Simulation summary

| Formula | System | Theory | Remark | Result |
|---|---|---|---|---|
| amorphous SiO2 with 4.1 OH per nm² | reaction O-[C3H9Si]* + Cu(dmap)2 → O-Cu(dmap)* + [C3H9Si]dmap (Cu(dmap)2 = bis(1-dimethylamino-2-propoxo)copper) at a full inhibitor layer of (dimethylamino)trimethylsilane (bound by SiMe3(NMe2) + H* → SiC3H9* + C2H7N; 2.8 per nm²), 1.45 nm² cell | rev-vdW-DF2//r²SCAN+rVV10 | not checked against measurements; an unconfirmed saddle; one patch of a glass that a learned potential made; the slab has a lower form | apparent activation energy relative to the separated reactants 1.90 eV |
| bare Cu(111) | reaction [C4H9S]* + Cu(hfac)2 → hfac* + [C4H9S]Cu(hfac) (Cu(hfac)2 = bis(hexafluoroacetylacetonato)copper) at a full inhibitor layer of butanethiol (bound by BuSH → C4H9S* + ½ H2; 6.1 per nm²), less one molecule per cell,, 1.48 nm² cell | rev-vdW-DF2//r²SCAN+rVV10 | not checked against measurements; a surface atom is drawn up, over an unknown barrier; from a constrained structure, not a true saddle | apparent activation energy relative to the separated reactants 1.44 eV |
| amorphous HfO2 with 6.7 OH per nm² | reaction [C5H7O2]* + HfCpCl3 → Cl* + [C5H7O2]Hf(C5H5)Cl2* (HfCpCl3 = trichloro(cyclopentadienyl)hafnium) at a full inhibitor layer of acetylacetone (enol) (bound by Hacac + OH* → C5H7O2* + H2O; 3.3 per nm²), 1.19 nm² cell | optB88-vdW//r²SCAN+rVV10 | not checked against measurements; from a constrained structure, not a true saddle; one patch of a glass that a learned potential made; the true top may be higher | apparent activation energy relative to the separated reactants 0.66 eV |
| bare Ru(0001) slab | reaction [C6H5O]* + Hf(NMe2)4 → NMe2* + [C6H5O]Hf(NMe2)3* (Hf(NMe2)4 = tetrakis(dimethylamido)hafnium) at a full inhibitor layer of phenol (bound by phenol → C6H5O* + ½ H2; 2.5 per nm²), less one molecule per cell,, 1.57 nm² cell | r²SCAN+rVV10 | not checked against measurements; an unconfirmed saddle | apparent activation energy relative to the separated reactants -0.33 eV; activation barrier relative to the adsorbed state 0.81 eV |
| bare W(110) slab | reaction SiH2(NEt2)2 → SiH(NEt2)2* + H* (SiH2(NEt2)2 = bis(diethylamino)silane) at a full inhibitor layer of butanethiol (bound by BuSH → C4H9S* + ½ H2; 6.1 per nm²), 1.48 nm² cell | optB88-vdW//r²SCAN+rVV10 | not checked against measurements; from a constrained structure, not a true saddle; the inhibitors move aside, over an unknown barrier | apparent activation energy relative to the separated reactants 8.74 eV; activation barrier relative to the adsorbed state 9.40 eV; shift of the transition-state energy by the inhibitor, inhibited less uninhibited surface, each at its best site 12.03 eV |
| O-terminated TiN(111) with 1 ML O on the sites of the next N layer and H on 1/3 of the O atoms | reaction O-[C6H11]* + Ru(EtCp)2 → O-Ru(EtCp)* + [C6H11]EtCp (Ru(EtCp)2 = bis(ethylcyclopentadienyl)ruthenium) at a full inhibitor layer of 3-hexyne (bound by hexyne + H* → C6H11*; 3.1 per nm²), 1.62 nm² cell | optB88-vdW//r²SCAN+rVV10 | not checked against measurements; from a constrained structure, not a true saddle; other bonds change too | apparent activation energy relative to the separated reactants 6.10 eV; activation barrier relative to the adsorbed state 6.93 eV |
| a-Si3N4 surface bearing 4.3 NH2 groups and 4.3 NH groups per nm² | reaction N-[C6H12BO2]* + Ru(EtCp)2 → N-Ru(EtCp)* + [C6H12BO2]EtCp (Ru(EtCp)2 = bis(ethylcyclopentadienyl)ruthenium) at a full inhibitor layer of pinacolborane (bound by HBpin + H* → BC6H12O2* + H2; 1.7 per nm²), less one molecule per cell,, 1.16 nm² cell | ωB97M-V//r²SCAN+rVV10 | not checked against measurements; from a constrained structure, not a true saddle; its edge-sharing tetrahedra may be unusually reactive; one patch of a glass that a learned potential made; the slab has a lower form | apparent activation energy relative to the separated reactants 5.25 eV; activation barrier relative to the adsorbed state 6.54 eV |
| hydroxylated monoclinic ZrO2(-111), with 4.5 bridging OH per nm², carrying the product of Ru(chd)(CO)3 → Ru(chd)(CO)2* + CO | reaction Ru(chd)(CO)2* + H2 → RuH(CO)2(chd·H)*, 1.33 nm² cell | rev-vdW-DF2//r²SCAN+rVV10 | not checked against measurements; other bonds change too; the reference surface relaxed to a lower form; the saddle may be that of another motion | apparent activation energy relative to the separated reactants 0.72 eV |
| Mo(110) + (2×1)-O(3-fold hollow) at θ = 1/2 | reaction Ru(EtCp)2 → C14H17Ru* + H* (by C-H scission, on the surface's metal atoms; Ru(EtCp)2 = bis(ethylcyclopentadienyl)ruthenium) at a full inhibitor layer of (dimethylamino)trimethylsilane (bound by SiMe3(NMe2) → SiC3H9* + C2H6N*; 1.1 per nm²), less one molecule per cell,, 1.82 nm² cell | optB88-vdW//r²SCAN+rVV10 | not checked against measurements | apparent activation energy relative to the separated reactants -0.32 eV; activation barrier relative to the adsorbed state 0.98 eV; shift of the transition-state energy by the inhibitor, inhibited less uninhibited surface, each at its best site 0.07 eV; reaction energy before product desorption, relative to the separated reactants -1.07 eV |
| amorphous Al2O3 with 7.2 OH per 100 Å² of surface | reaction O-H* + RuO4 → O-RuO3(OH)*, 1.11 nm² cell | HSE06-D3(BJ)//r²SCAN+rVV10 | r2SCAN+rVV10 missed its lab check on barriers; its electronic state is in doubt; one patch of a glass that a learned potential made; the slab has a lower form | apparent activation energy relative to the separated reactants 0.92 eV |